Formula & Space group & Method & G-modulus [GPa] & Modulus of elasticity [GPa] & Negative ratio of transverse to axial strain & Density [g cm⁻³] & Inverse volume compressibility [GPa] & Universal anisotropy factor AU \\
\hline
Ag4Mg4Y3 & Immm & r2SCAN & 14.0 & 39.1 & 0.39 & 5.21 & 58.7 & 3.3 \\
AuNdSn & P63mc & r2SCAN & 43.7 & 111 & 0.27 & 10.2 & 79.6 & 0.27 \\